Simulation summary

## LiZrSe2 (space group P-3m1)
r2SCAN results
nearest-neighbour Li–Se distance: 2.73 angstrom
nearest-neighbour Zr–Se distance: 2.73 angstrom

## NbCuO3 (space group P2_1/c, no. 14)
r2SCAN + SOC results
remark: The undoped crystal's own electrons and holes change the coefficient by 10 μV/K or more up to 10¹⁸ per cm³ at 600 K and up to 10²⁰ at 900 K, and the second set's often at heavier doping and lower temperature too. Those values, of which some even have their sign reversed, hang on the gap, and on giving electrons and holes the same relaxation time. r2SCAN usually makes a gap too narrow. HSE06 gives these bands a gap of 1.80 eV
Seebeck coefficient at zero doping and T = 600 K: -501 uV/K
Seebeck coefficient at zero doping and T = 900 K: -429 uV/K